First-principles data

| formula | symmetry | case | theory | remark | result |
|---|---|---|---|---|---|
| wurtzite ZnO | P63mc | N on O's site next to Na on Zn's site, charge +4, C1 symmetry, local vibrational mode: the 3rd highest of 5 found about its light atoms | HSE06 at r2SCAN's lattice | its lab check passed, but had no case like this; further local modes may be missing | harmonic wavenumber ν̃ 868 cm-1 |
| a-SiO$_2$ terminated by OH at an areal density of 4.1 nm⁻² | - | band of the C-C stretch of CH2 bonded to C and Si (mixed with the C-C stretch of CH3 bonded to C; rock of CH3 bonded to C; one mode per cell) at the reacting site after the step O-H* + O-Si(nPr)Cl2* → (O)2Si(nPr)Cl* + HCl (earlier: Si(nPr)Cl3 binds at O-H and loses Cl as HCl), cell covering 1.5 square nanometres | rev-vdW-DF2 | such values missed their lab check in r2SCAN+rVV10; one small patch, and a learned potential made the glass; the product may have lower forms | band position (harmonic approximation) 893 cm-1 |
| HfO$_2$ | Pca2$_1$ | C$_{\mathrm{O}}$ defect, charge +2, at a 4-fold site of O, C1 symmetry, local vibrational mode: the highest of 2, mainly a stretch of O-C | RPBE at r2SCAN's lattice | its lab check passed, but had no case like this | harmonic wavenumber ν̃ 852 cm-1 |
| β-phase Si$_3$N$_4$ (0001) surface with areal densities of 6.0 NH$_2$/nm² and 6.0 NH/nm² | - | band of the antisymmetric Ru-C stretch of CH bonded to two C and Ru (mixed with the skeletal bend at CH bonded to two C and Ru; one mode per cell) at the reacting site after the step Ru(chd)(CO)3 → Ru(chd)(CO)2* + CO (chd = 1,3-cyclohexadiene), cell covering 1.5 square nanometres | r2SCAN+rVV10 | such values missed their lab check in r2SCAN+rVV10; the product may have lower forms | band position (harmonic approximation) 328 cm-1; harmonic freq. (deuterated, H → D) 313 cm-1 |
| clean Ru(0001) surface | - | band of the antisymmetric C-H stretch of CH2 bonded to O and Ru (one mode per cell) at the reacting site after the step OMe* → H2C=O* + H* (earlier: OMe is adsorbed alone), cell covering 1.0 square nanometres | rev-vdW-DF2 | such values missed their lab check in r2SCAN+rVV10; the product may have lower forms | band position (harmonic approximation) 2965 cm-1 |
| clean Mo(110) surface | - | band of the symmetric C-H stretch of CH3 bonded to Al (one mode per cell) at the reacting site after the step AlMe2(OiPr) → AlMe(OiPr)* + Me*, cell covering 1.1 square nanometres | GGA-PBEsol | such values missed their lab check in r2SCAN+rVV10; the product may have lower forms | band position (harmonic approximation) 2936 cm-1 |
| saturated AlN(10$\bar{1}$0) with one Al–OH bond per topmost Al and one N–H bond per topmost N | - | band of the antisymmetric Mo-O stretch of O bonded to Mo (mixed with the bend of NH bonded to three Al; one mode per cell) at the reacting site after the step O-H* + MoO2Cl2 → O-MoO2Cl* + HCl, cell covering 0.9 square nanometres | rev-vdW-DF2 | the product may have lower forms | band position (harmonic approximation) 943 cm-1 |
| otherwise H-covered Si(001)-2×1 | - | band of the Si-B stretch of BH2 bonded to two Si (one mode per cell) at the reacting site after the step BH3(g) → BH2* + H* (at neighbouring atoms of two dimers in one row (bare Si and bare Si)), 2.4 nm² cell | rev-vdW-DF2 | the product may have lower forms | band position (harmonic approximation) 706 cm-1 |
| wurtzite GaN | P63mc | Fe on Ga's site next to Mg on Ga's site, charge -1, Cs symmetry, local vibrational mode: the highest of 3, in a phonon gap | RPBE at r2SCAN's lattice | its lab check passed, but had no case like this | harmonic wavenumber ν̃ 367 cm-1 |
| Ge(100)-(2×1)-H phase with all dimers doubly occupied as H–Ge–Ge–H | - | band of the antisymmetric deformation of CH3 bonded to N (mixed with the antisymmetric deformation of CH3 bonded to C; 2 modes per cell) at the reacting site after the step Ge-H* + Hf(NEtMe)4 → Ge-NEtMe* + HfH(NEtMe)3, cell covering 1.3 square nanometres | r2SCAN+rVV10 | the product may have lower forms | intensity-weighted harmonic frequency ΣI_iω_i/ΣI_i 1478 cm-1; harmonic freq. (deuterated, H → D) 1066 cm-1 |
| amorphous InGaZnO4 with 6.9 OH per nm² | - | band of the scissor of CH2 bonded to C and N (mixed with the antisymmetric deformation of CH3 bonded to C; 2 modes per cell) at the reacting site before the step O-SiH2(NEt2)* + H2O → O-SiH2(OH)* + HNEt2 (earlier: SiH2(NEt2)2 binds at O-H and loses NEt2 as HNEt2), 1.2 nm² cell | GGA-PBEsol | such values missed their lab check in r2SCAN+rVV10; one small patch, and a learned potential made the glass | intensity-weighted harmonic frequency ΣI_iω_i/ΣI_i 1425 cm-1 |
| α-Al$_2$O$_3$(0001) (hydroxylated, bridging OH: 15.3 nm⁻²) | - | band of the bend of OH bonded to two Al (the 3rd highest in wavenumber of 4 such; 2 modes per cell) at the reacting site before the step Ru(chd)(CO)3 → Ru(chd)(CO)2* + CO (chd = 1,3-cyclohexadiene), cell covering 1.4 square nanometres | rev-vdW-DF2 | such values missed their lab check in r2SCAN+rVV10; less sure, as it couples to atoms that were held | intensity-weighted harmonic frequency ΣI_iω_i/ΣI_i 793 cm-1 |
| clean Rh(111) surface | - | band of the antisymmetric C-H stretch of CH3 bonded to In (4 modes per cell) at the reacting site after the step InMe3 → InMe2* + Me*, cell covering 1.0 square nanometres | rev-vdW-DF2 | such values missed their lab check in r2SCAN+rVV10; the product may have lower forms | intensity-weighted harmonic frequency ΣI_iω_i/ΣI_i 3048 cm-1 |
| fully OH-covered Si-face 4H-SiC(0001) surface (one OH on each surface Si) | - | band of the bend of OH bonded to Si (the higher in wavenumber of 2 such; one mode per cell) at the reacting site before the step O-H* + HfCl4 → O-HfCl3* + HCl, cell covering 1.0 square nanometres | GGA-PBEsol | an idealized termination | band position (harmonic approximation) 1056 cm-1 |
| hexagonal La$_2$O$_3$ | - | O$_{\mathrm{i}}$–H$_{\mathrm{i}}$ center, charge +1, at a 6-fold site of O, C1 symmetry, local vibrational mode: the highest of 4, mainly a stretch of O-H | PBEsol at r2SCAN's lattice | - | harmonic wavenumber ν̃ 3286 cm-1 |